r2SCAN meta-GGA gives rhombohedral Na2TiMo3O12 (space group R3) a magnetic moment of 0.00 μB per atom.

DFT-LDA gives rhombohedral Li4ZnSi2 (space group R-3m) a magnetic moment of 0.00 μB per atom.

r2SCAN meta-GGA gives ScHf2Si2 (space group P4/mbm) a magnetic moment of 0.14 μB per atom.

rev-vdW-DF2 gives orthorhombic AcSbTe (space group Cmce) a magnetic moment of 0.00 μB per atom.

DFT (PBEsol) predicts that NaNiSb2 (space group P-3m1) has a magnetic moment of 0.00 μB per atom.

r2SCAN meta-GGA predicts that Sc3TlC (space group Pm-3m) has a magnetic moment of 0.00 μB per atom.

r2SCAN meta-GGA predicts that monoclinic CaNb2O3(PO4)2 (space group C2/c) has a magnetic moment of 0.00 μB per atom.

r²SCAN+rVV10 gives tetragonal CaB2S4 (space group I-4) a magnetic moment of 0.00 μB per atom.